DFT results

compound & case & theory & remark & log10 of the net rate per site in s⁻¹ at 250 °C, for this reaction in the absence of competing ones & log10 of the net rate per site in s⁻¹ at 400 °C, for this reaction in the absence of competing ones & log10 of the net rate per site in s⁻¹ at 550 °C, for this reaction in the absence of competing ones \\
\hline
amorphous SiO2 with 4.1 OH per nm² & reaction MoF6 → MoF5* + F* at a full inhibitor layer of acetic acid (bound by AcOH + OH* → C2H3O2* + H2O; 3.4 per nm²), 1.45 nm² cell, gas at 10 Pa & transition-state theory on r2SCAN+rVV10 & not checked against measurements; an unconfirmed saddle; one patch of a glass that a learned potential made; the product can fall back, so it assumes a further step that takes 1 s; the slab has a lower form; with estimated vibrations & -13.3 & -13.6 & -13.8 \\